DFT results

1. AlNiLa3S7 (P63, No. 173): r2SCAN average on-site force constant of La 116 N/m, average on-site force constant of Ni 76 N/m, average on-site force constant of Al 217 N/m, average on-site force constant of S 112 N/m
2. monoclinic ScKRb2F6: r2SCAN average on-site force constant of Rb 33 N/m, average on-site force constant of K 66 N/m, average on-site force constant of Sc 333 N/m, average on-site force constant of F 84 N/m